Relaxed structures from a DFT study of these cases:
- a Ga dangling bond (backed by three N) with added NH2 near the interface of Al2O3 on Al0.25Ga0.75N(0001)
- a Ga dangling bond (backed by three N) near the interface of Al2O3 on Al0.25Ga0.75N(0001)

They can include metastable forms and reference structures, such as a clean host or a free molecule. Learned potentials proposed many of the starting structures, and made any amorphous part.

A periodic cell (Al71Ga56H5N76O79, charge +1, net moment 1 μB), relaxed in HSE06:
287
Lattice="11.4785 0 0 -0.4415 11.47 0 -0.3357 -0.4538 23.5157" pbc="T T T"
N 3.484 0.887 0.02
N 5.57 3.18 0.047
N 2.524 3.999 0.125
N 10.944 4.795 0.127
N 7.835 5.495 0.075
N 0.796 10.092 0.07
N 0.349 1.683 0.211
N 8.716 2.4 0.163
N 4.705 6.29 0.212
N 6.913 8.595 0.194
N 6.528 0.164 0.329
N 1.727 7.08 0.288
N 10.033 7.846 0.334
N 3.94 9.329 0.259
N 9.109 10.924 0.337
Al 5.166 1.459 0.733
Ga 2.175 2.179 0.728
Ga 7.34 3.719 0.694
Ga 10.468 3.005 0.761
Ga 4.314 4.464 0.772
Ga 1.215 5.254 0.812
Ga 9.562 6.001 0.815
Ga 6.531 6.764 0.786
Ga 2.559 10.624 0.763
Ga 10.95 11.34 0.815
Al 8.275 0.719 0.89
Al 3.479 7.573 0.852
Ga 0.348 8.352 0.857
Ga 8.658 9.095 0.905
Al 5.657 9.836 0.868
N 5.16 1.391 2.68
N 2.142 2.166 2.705
N 10.503 2.966 2.715
N 7.387 3.722 2.696
N 4.305 4.486 2.733
N 6.512 6.794 2.743
N 3.387 7.556 2.74
N 2.541 10.665 2.725
N 8.23 0.68 2.77
N 1.228 5.297 2.765
N 9.6 6.009 2.771
N 0.382 8.303 2.799
N 8.713 9.087 2.823
N 5.649 9.887 2.756
N 10.937 11.368 2.76
Al 6.491 0.18 3.341
Al 3.43 0.928 3.336
Ga 5.628 3.191 3.322
Ga 2.539 3.972 3.346
Ga 3.856 9.362 3.346
Ga 0.354 1.695 3.356
Ga 8.723 2.472 3.358
Ga 10.938 4.743 3.383
Ga 7.82 5.498 3.36
Ga 4.742 6.279 3.353
Al 1.671 7.039 3.376
Ga 10.058 7.801 3.382
Ga 6.941 8.573 3.405
Ga 0.799 10.111 3.396
Ga 9.152 10.886 3.395
N 6.51 0.172 5.248
N 3.392 0.89 5.257
N 0.301 1.716 5.319
N 8.771 2.468 5.325
N 5.636 3.209 5.287
N 2.534 3.969 5.302
N 10.916 4.697 5.348
N 7.8 5.534 5.32
N 4.784 6.307 5.314
N 1.654 7.026 5.277
N 10.025 7.828 5.337
N 3.827 9.378 5.3
N 0.815 10.119 5.345
N 6.977 8.552 5.36
N 9.161 10.831 5.355
Ga 8.275 0.673 5.922
Ga 5.161 1.424 5.892
Ga 2.086 2.186 5.941
Al 10.493 2.95 5.949
Ga 7.405 3.726 5.921
Ga 4.309 4.5 5.888
Ga 1.212 5.245 5.947
Ga 9.594 6.016 5.918
Al 6.519 6.796 5.909
Ga 3.419 7.572 5.91
Ga 0.338 8.318 5.929
Al 8.724 9.073 5.924
Ga 5.619 9.857 5.902
Al 2.54 10.624 5.918
Ga 11.383 -0.088 5.952
N 5.144 1.44 7.85
N 4.261 4.487 7.835
N 6.523 6.795 7.803
N 8.743 9.081 7.827
N 2.556 10.598 7.823
N -0.062 -0.06 7.917
N 8.274 0.692 7.9
N 2.047 2.219 7.925
N 10.486 2.893 7.871
N 7.432 3.688 7.888
N 1.241 5.214 7.93
N 9.607 5.997 7.866
N 3.423 7.609 7.867
N 0.339 8.303 7.883
N 5.571 9.862 7.856
Ga 5.614 3.228 8.434
Ga 4.747 6.288 8.413
Ga 6.946 8.606 8.428
Ga 6.473 0.177 8.467
Ga 3.38 0.911 8.5
Al 0.324 1.679 8.538
Al 8.741 2.438 8.458
Al 2.564 3.96 8.476
Ga 10.899 4.71 8.501
Ga 7.832 5.516 8.469
Ga 1.67 7.041 8.498
Ga 10.053 7.776 8.492
Al 3.841 9.364 8.456
Ga 0.801 10.081 8.523
Ga 9.198 10.864 8.466
N 4.759 6.269 10.339
N 6.433 0.195 10.445
N 8.766 2.431 10.383
N 5.593 3.261 10.377
N 2.646 3.968 10.393
N 7.801 5.525 10.428
N 10.056 7.739 10.446
N 6.922 8.695 10.37
N 3.835 9.4 10.356
N 9.22 10.859 10.431
N 3.354 0.878 10.477
N 0.297 1.669 10.498
N 10.861 4.685 10.479
N 1.683 7.015 10.476
N 0.837 10.028 10.493
Ga 8.262 0.641 10.896
Ga 7.385 3.71 10.916
Ga 1.226 5.189 10.884
Ga 5.098 1.511 11.012
Al 10.465 2.923 11.049
Al 4.374 4.554 10.991
Ga 6.489 6.861 10.965
Ga 3.481 7.585 10.963
Ga 8.743 9.069 10.965
Al 5.558 9.891 10.975
Ga 2.079 2.221 11.064
Ga 0.334 8.24 11.135
Al 2.537 10.585 11.098
Ga -0.051 -0.196 11.169
Ga 9.53 5.998 11.177
O 7.34 3.318 12.742
O 1.162 4.986 12.715
O 6.585 7.385 12.723
O 5.286 9.96 12.73
N 8.127 0.023 12.757
O 4.748 1.997 12.845
O 4.747 4.753 12.761
O 3.876 7.495 12.767
O 9.056 8.967 12.81
O 10.408 2.981 12.874
O 2.541 10.76 12.891
O 1.883 2.418 12.995
O 8.989 6.12 13.016
O 0.231 7.863 13.037
O -0.283 10.73 12.991
H 7.201 -0.217 13.116
H 8.351 10.784 13.08
Al 5.694 3.364 13.637
Al 8.142 7.653 13.561
Al 0.525 3.568 13.667
Al 5.299 8.329 13.7
Al 8.771 2.915 13.761
Al 4.011 6.056 13.788
Al 0.851 6.369 13.781
Al 4.09 10.79 13.878
Al 3.335 2.144 13.979
Al 10.584 9.153 13.963
Al 1.125 11.114 14.163
O 8.727 1.287 14.544
O -0.36 5.363 14.59
O 2.428 6.164 14.638
O 5.614 0.398 14.816
Al 9.346 5.736 14.811
O 6.97 8.602 14.753
O 3.189 0.616 14.943
O 4.18 3.486 14.853
O 5.109 6.811 14.907
O 4.231 9.334 14.874
O 9.606 7.633 14.982
O 0.495 0.784 15.087
O 6.74 2.92 15.087
O 9.039 3.983 15.072
O 0.723 9.616 15.109
O 9.465 10.219 15.078
Al 10.22 0.456 15.248
O 0.852 3.357 15.396
Al 7.076 1.116 15.468
O 7.525 5.879 15.527
Al 8.021 9.561 15.858
Al 6.511 7.264 16.007
Al 7.509 4.17 16.2
Al -0.111 4.759 16.328
Al 4.559 0.752 16.371
Al 2.371 6.353 16.411
O 7.323 11.057 16.412
Al 0.565 1.952 16.568
Al 4.356 3.851 16.597
Al 4.031 9.039 16.567
O 10.3 1.343 16.733
O 2.521 8.106 16.718
O 9.752 5.712 16.808
O 0.746 6.172 16.84
Al 0.983 9.094 16.771
Al 9.647 7.486 16.931
O 7.989 8.188 16.978
O 6.178 1.35 17.052
O 3.822 2.249 17.131
O 5.936 4.418 17.231
O 5.315 7.958 17.224
O 3.269 5.107 17.277
O 10.792 8.802 17.301
O 3.976 10.669 17.306
O -0.188 3.432 17.554
O 8.503 3.725 17.671
Al 7.188 0.299 17.952
O 1.513 1.329 17.993
Al 9.627 2.41 17.958
O 1.56 9.803 18.35
Al 9.081 5.261 18.572
O 8.512 1.126 18.651
Al 3.271 2.237 18.82
O 9.723 7.12 18.858
Al 5.065 7.591 18.95
Al 10.283 9.233 18.985
Al 1.528 -0.083 19.098
Al 5.886 4.554 19.062
O 5.913 10.717 19.095
O 2.109 3.596 19.212
O 8.682 10.033 19.217
Al 4.092 10.576 19.229
O -0.632 10.942 19.181
Al 0.284 3.385 19.345
Al 2.925 5.226 19.25
O 4.644 5.926 19.291
O 3.738 8.741 19.256
O 1.679 6.568 19.351
O 3.396 0.525 19.468
O 10.573 2.076 19.476
O 4.784 3.197 19.525
O 10.644 4.856 19.491
Al 1.941 8.373 19.527
Al 9.855 0.412 19.582
O 7.525 5.128 19.578
Al -0.188 6.583 19.703
Al 7.112 9.61 19.739
O 6.488 8.024 19.813
O 0.114 8.435 19.954
O 1.583 -0.348 21.017
O 6.708 2.008 21.224
O 0.544 3.547 21.221
O 3.041 5.042 21.174
O 3.978 10.53 21.193
O 9.287 0.536 21.299
O 2.042 8.588 21.345
O 3.399 2.204 21.426
Al 5.218 2.857 21.425
O 5.783 4.682 21.419
O 8.928 3.77 21.482
Al 7.581 5.047 21.523
O 10.801 6.291 21.461
O 7.233 9.676 21.506
Al 3.175 0.376 21.556
O 8.006 6.845 21.613
O 4.813 7.558 21.599
O 10.016 9.2 21.625
Al 0.471 9.521 21.637
Al 10.584 4.469 21.73
Al 8.32 2.044 21.785
Al 2.236 3.559 21.758
Al 6.615 7.994 21.765
Al 4.46 5.814 21.862
Al 3.662 8.922 21.91
Al 9.616 7.463 22.024
Al 8.742 10.4 22.034
H 0.004 1.208 22.708
H 6.222 -0.311 22.82
H 1.361 6.648 22.785

A periodic cell (Al71Ga56H5N76O79), relaxed in HSE06:
287
Lattice="11.4785 0 0 -0.4415 11.47 0 -0.3357 -0.4538 23.5157" pbc="T T T"
N 3.492 0.888 0.023
N 5.575 3.18 0.05
N 2.529 4.002 0.124
N 10.946 4.795 0.121
N 7.839 5.495 0.075
N 0.8 10.092 0.07
N 0.355 1.685 0.206
N 8.722 2.397 0.155
N 4.707 6.29 0.214
N 6.917 8.592 0.192
N 6.533 0.163 0.323
N 1.73 7.082 0.285
N 10.037 7.844 0.329
N 3.942 9.325 0.261
N 9.114 10.921 0.333
Al 5.173 1.461 0.732
Ga 2.182 2.182 0.724
Ga 7.346 3.719 0.687
Ga 10.472 3.007 0.753
Ga 4.318 4.464 0.771
Ga 1.218 5.255 0.805
Ga 9.566 6.001 0.809
Ga 6.535 6.763 0.784
Ga 2.564 10.626 0.76
Ga 10.955 11.342 0.81
Al 8.28 0.719 0.882
Al 3.481 7.572 0.853
Ga 0.351 8.354 0.855
Ga 8.663 9.094 0.9
Al 5.66 9.836 0.863
N 5.163 1.398 2.676
N 2.145 2.175 2.701
N 10.507 2.975 2.708
N 7.39 3.731 2.69
N 4.306 4.496 2.73
N 6.513 6.804 2.739
N 3.389 7.565 2.739
N 5.651 9.896 2.75
N 2.543 10.674 2.722
N 8.233 0.687 2.761
N 1.231 5.308 2.759
N 9.603 6.019 2.765
N 0.385 8.312 2.796
N 8.717 9.095 2.817
N 10.941 11.376 2.753
Al 6.494 0.189 3.337
Al 3.433 0.937 3.334
Ga 5.629 3.2 3.316
Ga 2.54 3.982 3.343
Ga 3.858 9.371 3.345
Ga 0.358 1.704 3.351
Ga 8.726 2.481 3.35
Ga 10.941 4.753 3.377
Ga 7.823 5.509 3.355
Ga 4.743 6.289 3.352
Al 1.672 7.049 3.375
Ga 10.06 7.811 3.382
Ga 6.944 8.584 3.402
Ga 0.801 10.121 3.396
Ga 9.155 10.895 3.391
N 6.512 0.189 5.24
N 3.393 0.906 5.252
N 0.304 1.731 5.309
N 8.773 2.487 5.313
N 5.632 3.225 5.275
N 2.533 3.986 5.297
N 10.918 4.718 5.337
N 7.801 5.557 5.309
N 4.784 6.325 5.31
N 1.655 7.044 5.275
N 10.026 7.848 5.334
N 3.828 9.396 5.296
N 0.816 10.135 5.342
N 9.163 10.849 5.346
N 6.979 8.572 5.353
Ga 8.277 0.692 5.92
Ga 5.162 1.442 5.89
Ga 2.087 2.202 5.94
Al 10.497 2.97 5.937
Ga 7.401 3.747 5.905
Ga 4.308 4.517 5.887
Ga 1.213 5.263 5.947
Ga 9.595 6.036 5.918
Al 6.52 6.817 5.906
Ga 3.419 7.591 5.913
Ga 0.338 8.337 5.934
Al 8.724 9.094 5.925
Ga 5.621 9.876 5.903
Al 2.541 10.641 5.92
Ga 11.382 -0.07 5.954
N 5.142 1.465 7.842
N 10.494 2.922 7.846
N 4.258 4.512 7.829
N 6.521 6.826 7.794
N 8.741 9.112 7.823
N 2.556 10.62 7.822
N -0.063 -0.037 7.913
N 8.274 0.725 7.888
N 2.047 2.241 7.917
N 7.421 3.723 7.855
N 1.241 5.24 7.924
N 9.608 6.026 7.861
N 3.421 7.636 7.867
N 0.339 8.329 7.884
N 5.571 9.887 7.85
Al 8.74 2.488 8.431
Ga 5.616 3.253 8.433
Ga 4.747 6.313 8.412
Ga 6.948 8.635 8.435
Ga 6.473 0.204 8.47
Ga 3.381 0.936 8.504
Al 0.32 1.705 8.536
Al 2.561 3.983 8.475
Ga 10.898 4.733 8.502
Ga 7.827 5.542 8.462
Ga 1.669 7.065 8.505
Ga 10.048 7.808 8.5
Al 3.845 9.391 8.464
Ga 0.801 10.107 8.533
Ga 9.194 10.895 8.479
N 8.767 2.527 10.311
N 4.758 6.297 10.334
N 6.436 0.226 10.433
N 5.588 3.291 10.368
N 2.638 3.991 10.386
N 7.794 5.566 10.406
N 10.049 7.785 10.447
N 6.923 8.728 10.371
N 3.843 9.432 10.362
N 9.209 10.905 10.438
N 3.352 0.905 10.476
N 0.292 1.697 10.486
N 10.864 4.718 10.473
N 1.682 7.042 10.48
N 0.838 10.058 10.501
Ga 8.269 0.736 10.869
Ga 7.384 3.754 10.937
Ga 1.223 5.212 10.891
Ga 5.102 1.538 11.012
Al 4.366 4.58 10.982
Ga 6.491 6.892 10.961
Ga 3.483 7.615 10.968
Ga 8.734 9.124 10.996
Al 5.574 9.932 10.991
Ga 2.07 2.244 11.069
Al 10.45 2.952 11.05
Ga 0.329 8.268 11.146
Al 2.542 10.614 11.111
Ga -0.059 -0.164 11.183
Ga 9.525 6.031 11.155
N 8.257 0.902 12.749
O 4.696 4.769 12.749
O 1.151 4.983 12.717
O 6.592 7.396 12.721
O 5.315 9.972 12.739
O 7.293 3.448 12.76
O 3.875 7.514 12.768
O 9.05 9.006 12.828
O 4.75 2 12.853
O 10.417 2.939 12.864
O 2.565 10.788 12.903
H 7.313 0.646 13.032
O 1.876 2.416 12.997
O 9.001 6.16 12.976
O 0.222 7.874 13.042
O -0.264 10.743 12.999
H 8.819 0.15 13.135
Al 5.683 3.395 13.63
Al 8.153 7.674 13.561
Al 8.707 2.67 13.727
Al 0.488 3.555 13.673
Al 5.311 8.335 13.699
Al 3.985 6.067 13.784
Al 0.824 6.366 13.778
Al 4.131 10.793 13.876
Al 3.33 2.155 13.982
Al 10.564 9.188 13.964
Al 1.126 11.141 14.185
O -0.374 5.331 14.579
O 2.403 6.182 14.636
Al 9.315 5.674 14.733
O 4.147 3.52 14.842
O 6.964 8.577 14.765
O 5.606 0.393 14.871
O 8.985 3.938 14.946
O 5.096 6.8 14.905
O 4.231 9.332 14.872
O 3.165 0.643 14.967
O 9.604 7.603 14.973
O 0.477 0.778 15.142
O 8.781 1.373 15.065
O 6.673 2.876 15.087
O 0.73 9.634 15.12
O 9.455 10.2 15.144
O 0.843 3.337 15.41
Al 10.225 0.413 15.473
O 7.519 5.846 15.497
Al 7.068 1.101 15.574
Al 7.991 9.529 15.887
Al 6.511 7.224 15.998
Al 7.534 4.119 16.131
Al -0.125 4.732 16.319
Al 4.547 0.743 16.389
Al 2.356 6.344 16.41
O 7.238 10.954 16.512
Al 0.613 1.93 16.619
Al 4.36 3.853 16.581
Al 4.036 9.027 16.561
O 2.518 8.096 16.729
O 9.742 5.662 16.793
O 0.733 6.143 16.843
Al 0.989 9.096 16.772
Al 9.655 7.446 16.894
O 10.477 1.144 17.02
O 7.99 8.127 16.979
O 6.152 1.332 17.129
O 3.817 2.257 17.127
O 5.944 4.408 17.21
O 5.313 7.94 17.221
O 3.27 5.107 17.276
O 10.803 8.771 17.297
O 3.965 10.649 17.324
O -0.192 3.403 17.56
O 8.517 3.675 17.632
Al 7.167 0.274 18.013
Al 9.637 2.368 17.977
O 1.572 1.343 18.068
O 1.564 9.796 18.364
Al 9.084 5.224 18.54
O 8.494 1.116 18.69
Al 3.257 2.22 18.814
O 9.731 7.087 18.841
Al 5.069 7.574 18.941
Al 5.894 4.532 19.026
Al 10.292 9.209 18.973
Al 1.543 -0.099 19.136
O 5.907 10.685 19.149
O 2.112 3.599 19.223
Al 2.934 5.218 19.242
O 8.694 10.01 19.206
Al 4.095 10.551 19.242
O -0.612 10.91 19.234
O 4.655 5.909 19.288
O 1.683 6.552 19.347
O 3.74 8.717 19.274
Al 0.285 3.369 19.355
O 3.426 0.512 19.499
O 10.561 2.081 19.531
O 4.788 3.191 19.526
O 10.642 4.834 19.495
Al 1.941 8.353 19.528
Al 9.871 0.398 19.573
O 7.533 5.091 19.562
Al -0.19 6.562 19.689
Al 7.129 9.574 19.733
O 6.492 7.994 19.814
O 0.114 8.411 19.952
O 1.602 -0.357 21.038
O 6.709 1.998 21.229
O 0.552 3.543 21.231
O 3.048 5.042 21.176
O 3.985 10.511 21.214
O 9.29 0.517 21.298
O 2.04 8.571 21.349
O 3.407 2.203 21.434
Al 5.222 2.857 21.41
O 5.79 4.676 21.431
O 8.929 3.761 21.484
Al 7.585 5.034 21.508
O 10.805 6.28 21.455
O 7.253 9.648 21.501
Al 3.197 0.371 21.558
O 8.013 6.829 21.607
O 4.819 7.548 21.607
O 10.027 9.187 21.631
Al 0.473 9.511 21.635
Al 10.585 4.461 21.719
Al 8.328 2.03 21.772
Al 2.244 3.56 21.754
Al 6.619 7.978 21.763
Al 4.468 5.805 21.863
Al 3.661 8.905 21.91
Al 9.622 7.451 22.017
Al 8.752 10.386 22.03
H 0.011 1.208 22.702
H 6.221 -0.31 22.814
H 1.366 6.654 22.782
